Formula & Case & Method & Remark & Segregation energy from its most stable site in bulk Cu (negative if bound) (most stable site) [eV] \\
\hline
F at the Σ5 (210)[001] symmetric tilt grain boundary in fcc Cu & 1.17 solute atoms per nm² & DFT-PBEsol & the same calculation in r2SCAN missed its lab check & -1.06 \\